Calculated properties

ScInTeO6 (space group P321) (partner: Ag(001)) was studied in a learned potential, on a structure that it relaxed and DFT didn't, where its adhesion work with the silver (001) surface predicted by a machine-learned interatomic potential on its own optimized geometry, without DFT optimization equals 1.24 J/m2, its wetting ratio with the silver (001) surface predicted by a machine-learning force field on a geometry optimised by that force field and not by DFT equals 0.47 and its ML-potential excess energy per unit area of the interface with Ag(001) (relaxed with the same potential only, not with DFT) equals 1.78 J/m2.